formula; symmetry; system; theory; remark; CBM effective mass [mₑ]
orthorhombic Rb2MgClBr3; Immm; -; MS-B86bl; -; 0.41
triclinic BaBi2F12; P-1; nanosheet, 2-layer slab; HSE06+D3(BJ); -; 1.06
monoclinic BaAgBiS3; P2_1/m; -; r2SCAN+D3(BJ)-ATM; -; 0.40
monoclinic Nb3VO10; Pm; -; r2SCAN+D3(BJ); -; 2.19
orthorhombic Fr2Se3; Cmc2_1; -; TASK; -; 0.67
tetragonal ScSi2TaO8; I-4m2; -; PBEsol; -; 1.65
Sr6TeSe2I6; C2/m; -; r2SCAN+D3(BJ); doubtful; 0.70
orthorhombic ordered GeS0.5Se0.5; Pmc2_1; nanosheet, 3-layer slab; LDA; -; 1.83
Sr3As2; Immm; -; HISS; -; 0.22
monoclinic ordered WSe0.5Te1.5; P2_1/m; -; TASK; -; 0.58
Pb3SSeTe; P21/m; -; r2SCAN+rVV10; -; 0.53
LaYLu2O6; Pmn21; -; PBEsol; doubtful; 0.92
monoclinic Bi2Sb4S3Te6; Cm; nanosheet, 2-layer slab; rVV10; -; 0.12
rhombohedral SbSeCl; R-3m; nanosheet, layer count 1; r2SCAN+D4; -; 0.21
monoclinic In6Ga4AsP5Sb4; C2; -; r²SCAN; doubtful: the gap is so narrow that the bands may be inverted; 0.03
InGaSTe; R3m; sheet, 2 layers; LDA; -; 0.15
monoclinic MgZn4Se4Te; Cm; -; PBEsol; -; 0.11
monoclinic Ba3WO6; C2/m; -; HSE12; -; 0.70
monoclinic ordered Hf0.25Zr0.75S2; P2/m; nanosheet, 2-layer slab; r2SCAN+D3(BJ); doubtful; 0.54
monoclinic ScSbSeTe2; C2/m; nanosheet, 2-layer slab; HSE06+D3; -; 0.38
monoclinic CaSb2O4; C2/m; nanosheet, layer count 1; HISS; doubtful; 1.37
monoclinic NaZn2AlSeS3; Cm; -; HSE06; -; 0.22
RhTeBr; C2/m; -; r2SCAN+D3(BJ); doubtful; 0.40
Y3Sc2InN6; C2/m; -; TM; doubtful; 0.31